Formula; Symmetry; System; measured; Theory; Remark; Result
hexagonal BaNiO₃; P6₃mc, hexagonal; (0001) plane strained biaxially by +2.25%; -; GGA-PBEsol; doubtful; strain energy 7.892 meV/atom
orthorhombic Na₂ZnBr₄; Cmmm, orthorhombic; -; -; PET-OMat-S (machine-learned potential); -; "Hill shear modulus 9.07 GPa; polycrystalline Young's modulus (Hill) 22.70 GPa; Voigt-Reuss-Hill Poisson ratio ν_VRH 0.251; isotropic aggregate V_P 2.806 km/s; aggregate shear-wave velocity V_S 1.617 km/s; Debye temperature from elastic wave velocities 173.0 K"
tetragonal Co₂B; I4/mcm, tetragonal; pressurized to 7.5 GPa; Co2B (I4/mcm) at ambient pressure: band gap 0 eV (a metal, no gap); HSE12s; doubtful: it relaxed to a cell whose proportions differ from the given one's by over 8%; calculated band-gap energy 0.0 eV
monoclinic Bi₃As₅Te₆; Pm, monoclinic; (001) plane strained biaxially by -1%; -; N12; -; "strain energy 1.214 meV/atom; mean in-plane normal stress in the tension-positive convention -0.628 GPa"
Mg2SnSiN4; I-42m; -; -; PBEsol+D3; -; direction-averaged hole mass m_h (harmonic mean) 1.343 m₀
tetragonal Au₃Ge; I4/mmm, tetragonal; -; -; r²SCAN; -; E_form 0.1 eV per atom
trigonal CaK₂Se₂; P3̄m1, trigonal; (101̄0) plane strained biaxially by +0.8%; -; HSE06; -; "lattice constant c 8.207 Å; theoretical density 2.851 g cm⁻³; mean nearest-neighbour distance 3.091 Å; shortest Ca–X distance (X in the first shell) 3.124 Å; maximum distance from Ca to its first-shell neighbors 3.167 Å; strain perpendicular to the (101̄0) plane -0.726 %"
hexagonal Ti₆MnSb₂; P6̄2m, hexagonal; -; -; r²SCAN; doubtful: it includes the strain energy of another functional's geometry; E_form -0.4 eV per atom
monoclinic Co₃AlNi₄; P2/m, monoclinic; -; -; HSE06; -; "near-Fermi-level density of states (DOS, window half-width ≈ 0.2 eV) 0.271 states/eV per atom; DOS spin polarization near E_F -15.83 %; maximum site-projected spin moment 2.033 μB"
rhombohedral BeZn₃S₂Se₂; R3m, rhombohedral; -; -; HSE06; -; calculated band-gap energy 3.1 eV
Ti2RuNiP2; I-42d; -; -; MACE-MPA-0 (machine-learned potential); without LO-TO splitting; highest phonon wavenumber at q = 0 (without LO–TO splitting) 332 cm^-1
CrTi2NbN4; R3m; -; -; TASK; -; "near-Fermi-level density of states (DOS, window half-width ≈ 0.2 eV) 0.389 states/eV per atom; DOS spin polarization near E_F 16.56 %; maximum site-projected spin moment 2.997 μB"
tetragonal Ca₄SbS₂Cl; I4/mmm, tetragonal; -; -; GGA-PBEsol; doubtful; electron effective mass m* 0.40 m₀
monoclinic NbW₂Mo₈; C2/m, monoclinic; (001) plane strained biaxially by +1.2%; -; MACE-MPA-0 (machine-learned potential); -; volume 16 Å^3/atom
orthorhombic AgS₂TaO₇; Cmcm, orthorhombic; (100) plane strained biaxially by -1.6%; -; r2SCAN+D3(BJ); doubtful; electron effective mass m* 2.04 m₀
orthorhombic Ti₃Ir₂NiIn₂Si; Amm2, orthorhombic; 30% unlike-species pairs, Pm ordering; -; r²SCAN; -; volume 16 Å^3/atom